{"formula": "TiWNi₂", "sg": "P4/mmm, No. 123", "case": "(110) surface plane, thickness t = 5.6 Å", "xc": "PBE", "remark": "doubtful: it includes the strain energy of another functional's geometry", "surface energy γ [J/m²]": 2.58}
{"formula": "orthorhombic cobalt monophosphide", "case": "(001) surface plane, thickness t = 13.7 Å", "xc": "MACE-MPA-0 (machine-learned potential)", "surface energy γ [J/m²]": 1.63}